Calculated properties

VF2 (P42/mnm), +1% biaxial strain in the (001) plane
functional: MACE-MPA-0 (machine-learned potential)
remark: without LO-TO splitting
top zone-centre optical mode: 416 1/cm

cubic indium suboxide (In2O) (Pn-3m)
functional: vdW-DF-cx
remark: without LO-TO splitting
top zone-centre optical mode: 296 1/cm

double perovskite AlSr2SbO6, [110] axis strained uniaxially by +0.75%
functional: PBE
remark: without LO-TO splitting
top zone-centre optical mode: 775 1/cm

YInN2 (Cm)
functional: PET-OMat-S (machine-learned potential)
remark: without LO-TO splitting
top zone-centre optical mode: 546 1/cm

tetragonal Ta2LiRbO6 (P4/mmm)
functional: PBEsol
remark: without LO-TO splitting
top zone-centre optical mode: 896 1/cm

cubic tungsten trioxide, [110] axis strained uniaxially by -2%
functional: vdW-DF-C09
remark: without LO-TO splitting
top zone-centre optical mode: 629 1/cm

hexagonal AlGaIn2O6 (P-6m2), at a pressure of 4 GPa
functional: LDA
remark: without LO-TO splitting
top zone-centre optical mode: 759 1/cm

orthorhombic Al6Rh2NiRu3 (Cmmm)
functional: PET-OMat-S (machine-learned potential)
remark: without LO-TO splitting
top zone-centre optical mode: 364 1/cm